Computed values

formula, system, method, HOMO level of the slab relative to vacuum [eV], slab CBM vs. vacuum [eV]
β-Si3N4(0001) surface terminated with 6.0 Si-H and 6.0 NH groups per nm², 1.50 nm² surface unit cell, r²SCAN+rVV10, -5.17, -0.59